Computed values

epsilon-GaTe, ultrathin sheet, 1-layer slab by PBEsol+D3 => cleaving energy 0.3 J/m^2
B6N3AsP2 (P31m), (10-10) surface, 8.7 Å film by DFT-PBE (remark: doubtful: it includes the strain energy of another functional's geometry) => surface energy γ -0.4 J/m^2